the gas-phase protolysis TiBr3Cl + HCl → TiBr2Cl2 + HBr by ωB97X-D3(BJ) → ΔS of reaction at 1 bar and 298 K 6.4 J/(mol K), ΔZPE of reaction -0.7 kJ/mol
wurtzite AlN (P63mc), Zr on Al's site next to Zr on Al's site, charge -1, spin 1/2, about Cs symmetry, nucleus: Al with 4 N at 1.83 to 1.90 Å, 3.25 Å from the atom with the most spin, mean of 2 alike by HSE06 (remark: the isotropic part lacks core polarization) → ²⁷Al principal hyperfine constant Aii (smallest in magnitude) 17.9 MHz, principal ²⁷Al hyperfine coupling of second-largest magnitude 18.1 MHz, ²⁷Al principal hyperfine constant Aii (largest in magnitude) 21.5 MHz